crystal	space group	system	theory	remark	maximum local spin moment [μ_B]
La2VCrO6	P21/c	-	PBE+U	-	2.870
trigonal K₂IrF₆	P3̄m1, #164	-	HSE03	-	0.792
rhombohedral Cd₄MnS₅	R3m, #160	-	LDA+U	-	4.465
trigonal La₃Mn₅ZrO₁₄	P321, #150	-	r2SCAN	-	4.060
monoclinic Ba₃V₂AlO₉	Cm, #8	-	r2SCAN	-	0.940
orthorhombic Li₂MnCl₄	Fmmm, #69	+3% biaxial strain in the (001) plane	LDA	-	4.232
Ba2MnFeO5	Fmmm	-	r2SCAN	-	3.860
tetragonal V₅CrRu₁₀B₄	P4/m, #83	-	PBE	-	1.200
orthorhombic EuCd₂Ag₃	Cmmm, #65	-	LDA (VWN)	-	6.758
monoclinic K₂Mn₃GaO₈	C2/m, #12	-	PBE+U	-	3.960
rhombohedral MnSiO₃	R3̄, #148	-	r2SCAN	-	4.486
NbZr2Mo3N6	P3m1	-	PBE	doubtful	0.325